First-principles data

β-GaSe in P63/mmc, Cd substituting for Ga, 1 in 16 by SevenNet-0 (machine-learned potential) (remark: doubtful: it includes the strain energy of another functional's geometry) -> substitutional energy 0.94 eV
Sr3Hf2TaO9 in P4/mmm, Cl substituting for O (site 2 of 4), 1 in 18 by r2SCAN meta-GGA -> substitutional energy 5.28 eV
HfZr3 in P63/mmc, Sc substituting for Hf, 1 in 6 by GGA-PBEsol -> substitutional energy -0.18 eV
zinc-blende GaP in F-43m, Si substituting for P, 1 in 16 by WC (remark: doubtful: it includes the strain energy of another functional's geometry) -> substitutional energy 1.66 eV
Ti2CrN3 in P-3m1, W_Cr defect, 1 out of 4 by PET-OMat-S (machine-learned potential) -> substitutional energy 0.87 eV
ordered Ga1.5Al0.5O3 in R3, Hg_Al defect, 1 out of 4 by GGA-PBEsol -> substitutional energy 9.42 eV
ordered In0.5Ga0.5P0.5As0.5 in P3m1, Pb_In defect, 1 out of 9 by PET-OMat-S+D3(BJ) (machine-learned potential) -> substitutional energy 1.28 eV
ordered Ge0.4Si0.6 in C2/m, Sb_Ge defect (next to 3 Ge and 1 Si), 1 out of 12 by BLYP (remark: doubtful: it includes the strain energy of another functional's geometry) -> substitutional energy 1.20 eV